{"compound": "bare Ru(0001)", "system": "full inhibitor layer of thiophene (bound by thiophene → C4H4S*), 1.57 nm² cell, 2.5 molecules per nm²", "method": "r2SCAN+rVV10", "remark": "a denser layer of further products may form", "electron work function [eV]": 3.76}
{"compound": "cubic RuAl", "space_group": "Pm-3m, No. 221", "system": "freestanding 1.12 nm thick membrane with (111) surface orientation, made, 13 atomic layers, both faces Al-terminated", "method": "PBEsol on rescaled r2SCAN geometries", "remark": "this method missed its lab check on elements' work functions", "work function Φ [eV]": 4.58}
{"compound": "clean Mo(110)", "system": "full inhibitor layer of diethyl sulfide (bound by Et2S → C2H5S* + C2H5*), 1.54 nm² cell, 2.6 molecules per nm²", "method": "r2SCAN+rVV10", "electron work function [eV]": 2.65}
{"compound": "Cu(110) surface carrying 22.3 adsorbed oxygen atoms per nm², with no termination before adsorption", "system": "0.72 nm² cell", "method": "rev-vdW-DF2//r2SCAN+rVV10", "remark": "a rebuilt layer, which a real surface needn't reach; r2SCAN+rVV10 missed its lab check on level shifts; r2SCAN+rVV10's magnetism here may be an artefact", "WF [eV]": 5.56, "ΔΦ relative to the unmodified surface [eV]": 0.83}